DFT results

* hexagonal ordered Hf0.875Zr0.125N (P-6m2, no. 187), -2% biaxial strain in the (10-10) plane: DFT-PBEsol density of states within about 0.4 eV of the Fermi energy 0.220 states/eV per atom, E_strained − E_unstrained 18.98 meV atom⁻¹, mean in-plane stress σ_∥ (positive = tensile) -13.65 GPa
* delta-MoN (P63mc): DFT-PBEsol density of states within about 0.4 eV of the Fermi energy 0.402 states/eV per atom, relative energy E_rel vs. the WC-type polymorph -99.46 meV atom⁻¹
* hexagonal WSeO6 (P6/mmm, no. 191): TPSS density of states within about 0.4 eV of the Fermi energy 0.190 states/eV per atom
* trigonal TaW2MoSe8 (P3m1, no. 156): DFT (LDA) density of states within about 0.4 eV of the Fermi energy 0.204 states/eV per atom
* trigonal Bi7AsSe4 (P3m1, no. 156), +4.5% shear strain between [1-100] and [0001]: r2SCAN+rVV10 density of states within about 0.4 eV of the Fermi energy 0.363 states/eV per atom
* orthorhombic Ti3VSi8 (C222, no. 21): DFT-PBEsol density of states within about 0.4 eV of the Fermi energy 0.321 states/eV per atom
* monoclinic CdMn2O3 (C2/m, no. 12), spins alternating (010) planes: rSCAN (remark: doubtful) density of states within about 0.4 eV of the Fermi energy 0.070 states/eV per atom
* orthorhombic HgMnTe2 (Pmmm, no. 47): LAK density of states within about 0.4 eV of the Fermi energy 0.274 states/eV per atom, largest on-site spin moment 4.334 Bohr magnetons
* monoclinic Zr2TiVSi8 (P2, no. 3): DFT-PBE density of states within about 0.4 eV of the Fermi energy 0.312 states/eV per atom
* HfNb3S8 (I-42m): DFT-PBE (remark: doubtful) density of states within about 0.4 eV of the Fermi energy 0.749 states/eV per atom
* tetragonal RuCo2Ni2Si10 (I4mm, no. 107), -2.25% biaxial strain in the (001) plane: PW91 density of states within about 0.4 eV of the Fermi energy 0.282 states/eV per atom
* trigonal TaSi7C4Ge4 (P3m1, no. 156): DFT (LDA) density of states within about 0.4 eV of the Fermi energy 0.285 states/eV per atom
* WMo2N3 (P-6m2), -1% uniaxial strain along [0001]: DFT (LDA) density of states within about 0.4 eV of the Fermi energy 0.443 states/eV per atom
* TaMoSn2S8 (Pmm2), +1% biaxial strain in the (010) plane: PBE+D3(BJ) density of states within about 0.4 eV of the Fermi energy 0.401 states/eV per atom, E_strained − E_unstrained 1.680 meV atom⁻¹, mean in-plane stress σ_∥ (positive = tensile) 1.358 GPa
* PtPd (Fd-3m): DFT (r2SCAN) (remark: doubtful) density of states within about 0.4 eV of the Fermi energy 1.529 states/eV per atom
* tetragonal HfNb2SnO8 (P-4m2, no. 115): DFT-PBE density of states within about 0.4 eV of the Fermi energy 0.199 states/eV per atom
* monoclinic ordered MoSe0.25Te1.75 (Pm, no. 6), +1% uniaxial strain along [100]: PBE+D3(BJ) density of states within about 0.4 eV of the Fermi energy 0.380 states/eV per atom, E_strained − E_unstrained 0.808 meV atom⁻¹, uniaxial stress σ (positive in tension) 1.167 GPa
* orthorhombic TaWMo2Se8 (Pmm2, no. 25), +3% biaxial strain in the (010) plane, other dimensions held: GFN1-xTB (tight binding) density of states within about 0.4 eV of the Fermi energy 0.311 states/eV per atom, E_strained − E_unstrained 18.17 meV atom⁻¹, mean in-plane stress σ_∥ (positive = tensile) 4.773 GPa
* monoclinic MoSi3C4 (Cm, no. 8), -3% uniaxial strain along [001], other dimensions held: GFN1-xTB (tight binding) (remark: doubtful: the average over energy may be far from the value at the Fermi level itself, and can even change the other way) density of states within about 0.4 eV of the Fermi energy 0.210 states/eV per atom
* NaWOH3 (P-1): DFT-PBEsol density of states within about 0.4 eV of the Fermi energy 0.264 states/eV per atom
* orthorhombic Co3NiSi8 (Cmmm, no. 65), +4.5% uniaxial strain along [100]: PW91 density of states within about 0.4 eV of the Fermi energy 0.291 states/eV per atom
* orthorhombic TiAlNb5Ru7 (Amm2, no. 38): DFT (r2SCAN) density of states within about 0.4 eV of the Fermi energy 0.654 states/eV per atom
* monoclinic V2CrTa3C6 (C2/m, no. 12), +2.4% biaxial strain in the (100) plane, other dimensions held: DFT-PBEsol density of states within about 0.4 eV of the Fermi energy 0.484 states/eV per atom, near-E_F spin polarization 10.97 %, largest on-site spin moment 1.684 Bohr magnetons, mean in-plane stress σ_∥ (positive = tensile) 16.45 GPa
* hexagonal SbBN2 (P-62m, no. 189): rev-vdW-DF2 density of states within about 0.4 eV of the Fermi energy 0.369 states/eV per atom
* orthorhombic RuV2WO10 (Pmn21, no. 31): DFT-PBEsol density of states within about 0.4 eV of the Fermi energy 0.269 states/eV per atom
* FeMo2 (P-3m1), P-3m1 order with 67% unlike pairs: DFT-PBE density of states within about 0.4 eV of the Fermi energy 0.931 states/eV per atom, near-E_F spin polarization 23.09 %, largest on-site spin moment 2.055 Bohr magnetons
* orthorhombic VWO5 (Pmn21, no. 31), -1.2% biaxial strain in the (001) plane: DFT (LDA) density of states within about 0.4 eV of the Fermi energy 0.250 states/eV per atom, near-E_F spin polarization 61.20 %, largest on-site spin moment 0.711 Bohr magnetons
* Ta3WMo4N4 (P4mm), -1.5% biaxial strain in the (001) plane: DFT-PBE density of states within about 0.4 eV of the Fermi energy 0.303 states/eV per atom
* trigonal Sb4NI (P3m1, no. 156): LDA (VWN) density of states within about 0.4 eV of the Fermi energy 0.397 states/eV per atom
* hexagonal Be2Mn (P63/mmc, no. 194), +1.6% biaxial strain in the (0001) plane: TPSS density of states within about 0.4 eV of the Fermi energy 0.674 states/eV per atom
* hexagonal SbB5N6 (P-6m2, no. 187): r2SCAN+D3(BJ) density of states within about 0.4 eV of the Fermi energy 0.149 states/eV per atom
* Sr3CuFe2O6 (P4/mmm), +1.6% biaxial strain in the (001) plane: vdW-DF2 density of states within about 0.4 eV of the Fermi energy 0.400 states/eV per atom, near-E_F spin polarization -61.94 %, largest on-site spin moment 2.931 Bohr magnetons